Compound; Space group; Method; Mean atomic volume [Å3/atom]
ScZr3Ga2; P-4m2; r2SCAN meta-GGA; 20.6
La2Mn2O3Te2; Immm; HSE06 hybrid DFT; 20.1
HgCd3STe3; P3m1; DFT (PBEsol); 31.8
KMg4P3; P4/mmm; DFT (PBEsol); 23.3